1. MoPtSe₃Te (Pm): r2SCAN+rVV10 mean distance from the Pt site to its 6 nearest neighbours 2.650 Å
2. NiO (I4/mmm), spins 120° spiral: rev-vdW-DF2 largest spin moment on one atom 1.330 μB, energy relative to the parallel start -185.1 meV per Ni atom; vs expt.: NiO (NaCl type): ordered moment = 1.8 μB (for Ni, low temperature, neutron diffraction)
3. NiSrBr₆ (R3̄): PET-OMAD-S (machine-learned potential) elastic constant C11 38.65 GPa, elastic constant C12 26.94 GPa, elastic constant C13 24.01 GPa, elastic constant C33 46.08 GPa, elastic constant C44 10.23 GPa
4. Ag₂CoSc₃ (P4/mmm): vdW-DF-C09 magnetic moment 0.07 μB per atom
5. AlScCl₆, 2D form: DFT (LDA) (remark: doubtful) hole mass (harmonic mean over directions) 0.949 m_e
6. Pt₃TaS₃Se₅ (P3m1): optB86b-vdW density of states within about 0.4 eV of the Fermi level 0.353 states/eV per atom
7. AlAg₂NaH₆ (Fm3̄m): hybrid DFT (HSE06) volume 10.8 Å³ per atom
8. W₃VO₈ (Immm), -1.2% uniaxial strain along [001]: hybrid DFT (HSE06) calculated band gap 0.00 eV